DFT results

HSE06 predicts that the (100) facet of NbYN2 (Pnma, No. 62) (8.4 Å thick film) has a calculated direct gap E_g,dir of 0.483 eV.